When the second transition state in the aqueous cleavage of the Ti-N bond of Ti(OH)3-NHTi(OH)3 (a cluster model of the oxidised surface of a nitride of Ti) by HBr (3 further explicit waters, etchant at 1 mol/L, its parts already together, a path on which the metal first binds the new group; at this point: Ti-N breaks) is calculated with ωB97M-V/SMD//B3LYP-D4, the WBI of the Ti–N bond to the leaving group is 0.05, the IAO charge on the central Ti atom is 1.29 e and the IAO charge q(N) of the leaving atom is -0.91 e.
When the third transition state in the aqueous cleavage of the Ti-N bond of Ti(NH2)3-NHTi(NH2)3 (a cluster model of a nitrogen-rich nitride of Ti) by HF with H3O⁺ (3 further explicit waters, etchant at 1 mol/L, its parts already together, a path on which the metal first binds the new group; at this point: Ti-N breaks) is calculated with ωB97M-V/SMD//B3LYP-D4 (remark: the vibrations don't confirm a saddle), the WBI of the Ti–N bond to the leaving group is 0.04, the IAO charge on the central Ti atom is 1.40 e and the IAO charge q(N) of the leaving atom is -0.91 e.
When the second transition state in the aqueous cleavage of the Ti-N bond of Ti(OH)3-NHTi(OH)3 (a cluster model of the oxidised surface of a nitride of Ti) by HCl (3 further explicit waters, etchant at 1 mol/L, its parts already together, a path on which the metal first binds the new group; at this point: Ti-N breaks) is calculated with ωB97M-V/SMD//B3LYP-D4, the WBI of the Ti–N bond to the leaving group is 0.06, the IAO charge on the central Ti atom is 1.40 e and the IAO charge q(N) of the leaving atom is -0.91 e.
We ran ωB97M-V/SMD//B3LYP-D4 on the second intermediate in the aqueous cleavage of the Ti-N bond of Ti(OH)3-NH2 (a cluster model of the oxidised surface of a nitride of Ti) by HF2⁻ (3 further explicit waters, etchant at 1 mol/L, a path on which the metal first binds the new group; at this point: with the bond whole and a new group other than water on the metal) and found that its WBI of the Ti–N bond to the leaving group is 0.36, its IAO charge on the central Ti atom is 1.44 e and its IAO charge q(N) of the leaving atom is -0.79 e.